Calculated properties

Task: estimate the GGA-PBEsol result for a sheet of GeS₂ (uniaxially strained in-plane by +3%, normal to a shortest lattice vector, remaining dimensions unchanged).
Answer: conduction band minimum below the vacuum level 4.5 eV

Q: What does PBE+U give for Ni₂NbAsO₇ (space group Cm)?
A: The ΔEf is -2.0 eV/atom.